First-principles data

Crystal  Symmetry  Case  Theory  Density of states within about 0.2 eV of the Fermi energy [states/eV per atom]
InGaSb₂N₄  I4̄  at the lattice parameters of InGaAl₂N₄  PW91  0.402